Within PBEsol, V4AuCuC2 (11-20) (P-6m2, no. 187) (4.3-Å-thick slab) is found to have a density of electronic states g(E) within roughly 0.2 eV on either side of the Fermi level of 0.903 states/eV per atom.

Within N12, the (110) surface of Pt2ZnSi2 (C2/m) (4.1 Å film) is found to have a density of electronic states g(E) within roughly 0.2 eV on either side of the Fermi level of 0.483 states/eV per atom.

Within r2SCAN, B2 iron monosilicide (110) (5.8-Å-thick slab) is found to have a density of electronic states g(E) within roughly 0.2 eV on either side of the Fermi level of 0.647 states/eV per atom.

Within LDA, IrPdSi2 (010) (P21/m, no. 11) (7.0-Å-thick slab) is found to have a density of electronic states g(E) within roughly 0.2 eV on either side of the Fermi level of 0.484 states/eV per atom.

Ag2Cu (001) (P4/nmm, no. 129) (11.1-Å-thick slab) was studied in LDA, where its density of electronic states g(E) within roughly 0.2 eV on either side of the Fermi level equals 0.285 states/eV per atom.

Within PBEsol, AgIn (P6/mmm, no. 191) is found to have a density of electronic states g(E) within roughly 0.2 eV on either side of the Fermi level of 0.379 states/eV per atom.

The (110) surface of RuPt2Ni2Al5 (P4mm) (6.4 Å film) was studied in PBEsol (remark: doubtful), where its density of electronic states g(E) within roughly 0.2 eV on either side of the Fermi level equals 0.458 states/eV per atom.

Within r2SCAN+SOC, the (10-10) surface of Hf6PdGa2 (P-62m) (6.7 Å film) is found to have a density of electronic states g(E) within roughly 0.2 eV on either side of the Fermi level of 1.067 states/eV per atom.

Within PBEsol, Ti2Rh6B (Fm-3m) is found to have a density of electronic states g(E) within roughly 0.2 eV on either side of the Fermi level of 0.565 states/eV per atom.

Within HSE06, Zr3GeO (Cmcm, no. 63) is found to have a density of electronic states g(E) within roughly 0.2 eV on either side of the Fermi level of 0.283 states/eV per atom.

The (0001) surface of Ba3Sr3Ca (P63/m) (3.4 Å film) was studied in HSE06, where its density of electronic states g(E) within roughly 0.2 eV on either side of the Fermi level equals 1.832 states/eV per atom.

Within PBEsol, Ti3Zn2Ga (110) (P4/mmm, no. 123) (5.9-Å-thick slab) is found to have a density of electronic states g(E) within roughly 0.2 eV on either side of the Fermi level of 1.266 states/eV per atom.

A (11-20)-oriented film of Co3Cu (film thickness ~7 Å, {110}-oriented with respect to the parent cubic axes, Pt in place of the outermost Cu) was studied in AM05, where its density of electronic states g(E) within roughly 0.2 eV on either side of the Fermi level equals 1.043 states/eV per atom, its degree of spin polarisation around E_F equals -72.94 % and its largest single-site spin moment (m_max) equals 1.869 μ_B.

Within HISS, TaRhP (001) (Pnma, no. 62) (7.1-Å-thick slab) is found to have a density of electronic states g(E) within roughly 0.2 eV on either side of the Fermi level of 0.376 states/eV per atom.

Within HSE06, Ti2PdSi2 (100) (P4/mbm, no. 127) (12.4-Å-thick slab) is found to have a density of electronic states g(E) within roughly 0.2 eV on either side of the Fermi level of 0.459 states/eV per atom.

Ti2MoPd (110) (Fm-3m, no. 225) (4.4-Å-thick slab) was studied in HSE12s, where its density of electronic states g(E) within roughly 0.2 eV on either side of the Fermi level equals 0.660 states/eV per atom.

Within PBEsol, SrTiNiAs2 (I-4m2, no. 119) is found to have a density of electronic states g(E) within roughly 0.2 eV on either side of the Fermi level of 0.231 states/eV per atom, a G_Hill of 32.06 GPa, a polycrystalline Young's modulus (Hill) of 83.78 GPa, a c11 of 130.8 GPa, a c12 of 55.28 GPa and a c13 of 51.57 GPa.

Within HISS, CeCu2Si2 (100) (I4/mmm, no. 139) (4.0-Å-thick slab) (remark: doubtful: the average over energy may be far from the value at the Fermi level itself, and can even change the other way) is found to have a density of electronic states g(E) within roughly 0.2 eV on either side of the Fermi level of 0.822 states/eV per atom.

PtPd3P (C2/m, no. 12) was studied in r2SCAN, where its density of electronic states g(E) within roughly 0.2 eV on either side of the Fermi level equals 0.409 states/eV per atom.

Ir3Rh2 (I4/mmm, no. 139) was studied in r2SCAN+SOC, where its density of electronic states g(E) within roughly 0.2 eV on either side of the Fermi level equals 1.027 states/eV per atom.

A (110)-oriented film of MgPtIn (~11 Å thick, outermost In replaced by Pb) was studied in HSE06, where its density of electronic states g(E) within roughly 0.2 eV on either side of the Fermi level equals 0.411 states/eV per atom.

Within r2SCAN, a (100)-oriented film of TaCoNi2 (~7 Å thick, outermost Co replaced by Fe) is found to have a density of electronic states g(E) within roughly 0.2 eV on either side of the Fermi level of 0.999 states/eV per atom, a degree of spin polarisation around E_F of -22.72 % and a largest single-site spin moment (m_max) of 2.973 μ_B.

Zr4AuAg (P4/mmm, no. 123) was studied in r2SCAN, where its density of electronic states g(E) within roughly 0.2 eV on either side of the Fermi level equals 0.488 states/eV per atom.

The (100) surface of Au2SnBi (Pmmn) (6.6 Å film) was studied in r2SCAN+SOC, where its density of electronic states g(E) within roughly 0.2 eV on either side of the Fermi level equals 0.567 states/eV per atom.